We ran rMS-RPBEl on a (100)-oriented surface of LaCu2GaSn intermetallic (P4/nmm) (10.9 Å film) and found that its calculated band gap is 0.00 eV.

When ordered Sn0.5Ge0.5Se (P2_1/c) is calculated with optB88-vdW, the calculated band gap is 0.90 eV.

When the (100) surface of IrB (Cmcm) (4.0 Å film) is calculated with TASK, the calculated band gap is 0.00 eV.

When a (100)-oriented surface of Co4Pt4Ni intermetallic (I4/mmm) (7.9 Å film) is calculated with GAM, the calculated band gap is 0.00 eV.